Simulation summary

[ωB97M-V//ωB97X-D3(BJ)] gaseous CaCl, name: calcium monochloride: E(cation, optimized) − E(cation, neutral geometry) = -0.05 eV, energy change of the anion on relaxation from the neutral geometry = -0.06 eV
[ωB97M-V//ωB97X-D3(BJ)] gaseous ZnCl(OtBu), name: (tert-butoxo)chlorozinc: E(cation, optimized) − E(cation, neutral geometry) = -0.39 eV
[ωB97M-V//ωB97X-D3(BJ)] gaseous AsI3, name: arsenic triiodide: E(cation, optimized) − E(cation, neutral geometry) = -0.29 eV, energy change of the anion on relaxation from the neutral geometry = -0.94 eV
[ωB97M-V//ωB97X-D3(BJ)] gaseous GaH3(PMe3), name: trihydrido(trimethylphosphine)gallium: cation ΔE_relax (neutral geometry → loosely bound fragments) = -1.94 eV
[ωB97M-V//ωB97X-D3(BJ)] gaseous ZrCl(OMe)3, name: chlorotrimethoxozirconium: E(cation, optimized) − E(cation, neutral geometry) = -0.69 eV
[ωB97M-V//ωB97X-D3(BJ)] gaseous GaMe2Ph, name: dimethyl(phenyl)gallium: E(cation, optimized) − E(cation, neutral geometry) = -0.45 eV
[ωB97M-V//ωB97X-D3(BJ)] gaseous IrBr(CO)3, name: bromotricarbonyliridium: E(cation, optimized) − E(cation, neutral geometry) = -0.32 eV, energy change of the anion on relaxation from the neutral geometry = -0.19 eV
[ωB97M-V//ωB97X-D3(BJ)] gaseous B(O)Me, name: methyloxoboron: E(cation, optimized) − E(cation, neutral geometry) = -0.40 eV
[ωB97M-V//ωB97X-D3(BJ)] gaseous HfBr(NMe2)2, name: bromobis(dimethylamido)hafnium: E(cation, optimized) − E(cation, neutral geometry) = -0.20 eV, energy change of the anion on relaxation from the neutral geometry = -0.09 eV
[ωB97M-V//ωB97X-D3(BJ)] gaseous IrOF4, name: tetrafluorooxoiridium: E(cation, optimized) − E(cation, neutral geometry) = -0.64 eV
[ωB97M-V//ωB97X-D3(BJ)] gaseous ZrF2(OH), name: difluoro(hydroxo)zirconium: E(cation, optimized) − E(cation, neutral geometry) = -0.28 eV, energy change of the anion on relaxation from the neutral geometry = -0.05 eV
[ωB97M-V//ωB97X-D3(BJ)] gaseous ScCl2(NEtMe), name: dichloro(ethylmethylamido)scandium: energy of the rearranged cation relative to the cation at the neutral geometry = -0.78 eV, energy change of the anion on relaxation from the neutral geometry = -0.26 eV
[ωB97M-V//ωB97X-D3(BJ)] gaseous AsOBr3, name: tribromooxoarsenic: E(cation, optimized) − E(cation, neutral geometry) = -0.67 eV, energy change of the anion on relaxation from the neutral geometry = -1.07 eV
[ωB97M-V//ωB97X-D3(BJ)] gaseous HfCp2(OH)2, name: bis(cyclopentadienyl)dihydroxohafnium: E(cation, optimized) − E(cation, neutral geometry) = -0.55 eV
[ωB97M-V//ωB97X-D3(BJ)] gaseous SnMe2(OH)2, name: dihydroxodimethyltin: E(cation, optimized) − E(cation, neutral geometry) = -0.71 eV
[ωB97M-V//ωB97X-D3(BJ)] gaseous GaMe3(OH2), name: aquatrimethylgallium: E(cation, optimized) − E(cation, neutral geometry) = -1.16 eV
[ωB97M-V//ωB97X-D3(BJ)] gaseous MoO2Cl(NEt2), name: chloro(diethylamido)dioxomolybdenum (remark: the ion is at best metastable): E(cation, optimized) − E(cation, neutral geometry) = -0.55 eV
[ωB97M-V//ωB97X-D3(BJ)] gaseous BiOF, name: fluorooxobismuth: E(cation, optimized) − E(cation, neutral geometry) = -0.42 eV, energy change of the anion on relaxation from the neutral geometry = -0.16 eV
[ωB97M-V//ωB97X-D3(BJ)] gaseous Ge(NHMe)4, name: tetrakis(methylamino)germane: E(cation, optimized) − E(cation, neutral geometry) = -0.51 eV
[ωB97M-V//ωB97X-D3(BJ)] gaseous Bi(OH)3, name: trihydroxobismuth: E(cation, optimized) − E(cation, neutral geometry) = -0.61 eV
[ωB97M-V//ωB97X-D3(BJ)] gaseous YBr, name: yttrium monobromide: E(cation, optimized) − E(cation, neutral geometry) = -0.03 eV, energy change of the anion on relaxation from the neutral geometry = -0.14 eV
[ωB97M-V//ωB97X-D3(BJ)] gaseous SiH2(vinyl), name: dihydrido(vinyl)silicon: E(cation, optimized) − E(cation, neutral geometry) = -0.75 eV, energy change of the anion on relaxation from the neutral geometry = -0.45 eV
[ωB97M-V//ωB97X-D3(BJ)] gaseous PbF3, name: lead trifluoride: E(cation, optimized) − E(cation, neutral geometry) = -0.97 eV, energy change of the anion on relaxation from the neutral geometry = -0.53 eV
[ωB97M-V//ωB97X-D3(BJ)] gaseous GeH2MeCl, name: chloro(methyl)germane: E(cation, optimized) − E(cation, neutral geometry) = -0.60 eV
[ωB97M-V//ωB97X-D3(BJ)] gaseous MnMe2, name: dimethylmanganese (remark: spin-contaminated): E(cation, optimized) − E(cation, neutral geometry) = -1.11 eV
[ωB97M-V//ωB97X-D3(BJ)] gaseous WO2I2, name: diiododioxotungsten: E(cation, optimized) − E(cation, neutral geometry) = -0.15 eV, energy change of the anion on relaxation from the neutral geometry = -0.48 eV
[ωB97M-V//ωB97X-D3(BJ)] gaseous TaOI, name: iodooxotantalum (remark: a ground state's spin is unsure): E(cation, optimized) − E(cation, neutral geometry) = -0.18 eV, energy change of the anion on relaxation from the neutral geometry = -0.13 eV
[ωB97M-V//ωB97X-D3(BJ)] gaseous Zr(allyl)Cl3, name: (allyl)trichlorozirconium: E(cation, optimized) − E(cation, neutral geometry) = -0.63 eV, energy change of the anion on relaxation from the neutral geometry = -0.55 eV
[ωB97M-V//ωB97X-D3(BJ)] gaseous MnH(CO), name: carbonylhydridomanganese: E(cation, optimized) − E(cation, neutral geometry) = -0.61 eV
[ωB97M-V//ωB97X-D3(BJ)] gaseous SiCl2(thf), name: dichloro(tetrahydrofuran)silicon: E(cation, optimized) − E(cation, neutral geometry) = -0.90 eV
[ωB97M-V//ωB97X-D3(BJ)] gaseous Zr(NMe2)2, name: bis(dimethylamido)zirconium (remark: a ground state's spin is unsure; spin-contaminated; not a one-electron transition, so may not be a spectrum's first strong band): E(cation, optimized) − E(cation, neutral geometry) = -0.19 eV
[ωB97M-V//ωB97X-D3(BJ)] gaseous NtBu, name: tert-butylnitrene: energy of the rearranged cation relative to the cation at the neutral geometry = -4.03 eV, energy change of the anion on relaxation from the neutral geometry = -0.10 eV